## marcasite-type nickel diantimonide (010) on a cubic germanium(111) substrate, coincidence cell 4
r2SCAN+rVV10 results
remark: this method failed a lab check: work of separation
ideal work of separation (W_sep): 1.43 J/m^2

## cubic cadmium selenide (110) on a cubic indium phosphide (110) substrate
r2SCAN+rVV10 results
ideal work of separation (W_sep): 1.30 J/m^2
smallest cross-interface atomic separation: 2.51 Å
interface dipole Δ: 0.0765 eV

## hexagonal molybdenum disulfide (0001) on a monoclinic aluminum niobate (001) substrate
r2SCAN+rVV10 results
ideal work of separation (W_sep): 0.396 J/m^2
smallest cross-interface atomic separation: 3.10 Å
interface dipole Δ: -0.129 eV

## Pm-3m NbIr3(100) on Im-3m Fe(100)
r2SCAN+rVV10 results
ideal work of separation (W_sep): 6.25 J/m^2
smallest cross-interface atomic separation: 2.57 Å
contact potential difference: 1.30 eV

## body-centered tetragonal indium(110) on a monoclinic zirconium trisulfide (001) substrate
r2SCAN+rVV10 results
remark: this method failed a lab check: work of separation
ideal work of separation (W_sep): 0.409 J/m^2

## cubic copper(I) chloride (110) on a cubic aluminum phosphide (110) substrate
r2SCAN+rVV10 results
ideal work of separation (W_sep): 1.35 J/m^2
smallest cross-interface atomic separation: 2.17 Å
interface dipole Δ: -0.491 eV

## S-terminated Ti2SC(0001)–nickel(001) interface
r2SCAN+rVV10 results
separation work: 2.72 J/m^2
interfacial work of adhesion (bounded above by 2γ of the metal): 2.72 J/m^2
wetting angle θ: 93.8 °
metal–substrate distance: 1.65 Å

## tetragonal strontium tungstate (001) on a titanium dioxide (112) (I41/amd) substrate
r2SCAN+rVV10 results
ideal work of separation (W_sep): 1.31 J/m^2
smallest cross-interface atomic separation: 2.19 Å
interface dipole Δ: -1.26 eV

## Fm-3m K2SiF6(111) on R-3 In6WO12(0001)
r2SCAN+rVV10 results
ideal work of separation (W_sep): 0.305 J/m^2
smallest cross-interface atomic separation: 2.71 Å
interface dipole Δ: -0.807 eV

## Fm-3m MgO(100) on F-43m InAs(100), fit 3
r2SCAN+rVV10 results
ideal work of separation (W_sep): 0.667 J/m^2
smallest cross-interface atomic separation: 2.27 Å
interface dipole Δ: -1.35 eV

## cubic zinc sulfide (110) on a rhombohedral Bi2GeTe4(0001) substrate
r2SCAN+rVV10 results
ideal work of separation (W_sep): 0.261 J/m^2
smallest cross-interface atomic separation: 3.26 Å
interface dipole Δ: 0.294 eV

## orthorhombic sodium tetrafluoroaluminate (010) on a rhombohedral magnesium titanate (10-14) substrate
r2SCAN+rVV10 results
ideal work of separation (W_sep): 0.584 J/m^2
smallest cross-interface atomic separation: 2.17 Å
interface dipole Δ: -1.44 eV

## MAX-phase Ti2AlN(0001) on a 4H silicon carbide (0001)B substrate, coincidence cell 3
r2SCAN+rVV10 results
remark: this method failed a lab check: work of separation
ideal work of separation (W_sep): 6.33 J/m^2

## cubic strontium titanate (110) on a monoclinic alumina(100) substrate
r2SCAN+rVV10 results
ideal work of separation (W_sep): 0.922 J/m^2
smallest cross-interface atomic separation: 1.88 Å
interface dipole Δ: -1.19 eV

## Fm-3m Ir(100) on Fm-3m CaS(100)
r2SCAN+rVV10 results
remark: this method failed a lab check: work of separation
ideal work of separation (W_sep): 1.58 J/m^2

## cubic silver chloride (100) on a zinc-blende beryllium telluride (100) substrate, coincidence cell 2
r2SCAN+rVV10 results
ideal work of separation (W_sep): 1.12 J/m^2
smallest cross-interface atomic separation: 2.14 Å
interface dipole Δ: -1.94 eV

## tetragonal zirconia(100) on an orthorhombic scandium aluminate (001) substrate
r2SCAN+rVV10 results
ideal work of separation (W_sep): 2.15 J/m^2
smallest cross-interface atomic separation: 2.04 Å
interface dipole Δ: -0.915 eV

## I4/mmm WSi2(001) on Fm-3m BaTe(100)
r2SCAN+rVV10 results
remark: this method failed a lab check: work of separation
ideal work of separation (W_sep): 0.891 J/m^2

## P42/mnm ZnF2(100) on P42/mnm NiF2(100)
r2SCAN+rVV10 results
ideal work of separation (W_sep): 1.81 J/m^2
smallest cross-interface atomic separation: 1.98 Å
interface dipole Δ: -0.207 eV

## Pbcn Mo2C(111) on P21/c HfO2(111)
r2SCAN+rVV10 results
remark: this method failed a lab check: work of separation
ideal work of separation (W_sep): 2.32 J/m^2

## cubic zirconium dodecaboride (111) on a fcc copper(111) substrate
r2SCAN+rVV10 results
ideal work of separation (W_sep): 3.96 J/m^2
smallest cross-interface atomic separation: 2.09 Å
contact potential difference: 1.29 eV

## orthorhombic zinc silicon nitride (010) on a cubic copper tantalum sulfide (110) substrate
r2SCAN+rVV10 results
ideal work of separation (W_sep): 0.877 J/m^2
smallest cross-interface atomic separation: 1.89 Å
interface dipole Δ: 0.394 eV

## scheelite calcium tungstate (001) on a monoclinic bismuth vanadate (010) substrate
r2SCAN+rVV10 results
ideal work of separation (W_sep): 1.35 J/m^2
smallest cross-interface atomic separation: 2.46 Å
interface dipole Δ: -0.455 eV

## Fm-3m Rb2Te(111) on I4/mmm SrO2(001)
r2SCAN+rVV10 results
ideal work of separation (W_sep): 0.253 J/m^2
smallest cross-interface atomic separation: 2.74 Å
interface dipole Δ: -0.739 eV